Task: estimate the PET-MAD-S 1.6 (machine-learned potential) result for La2HfN2S2 (P-6m2).
Answer: C11 181.3 GPa, C12 99.20 GPa, C13 38.86 GPa, C33 280.6 GPa and C44 -30.99 GPa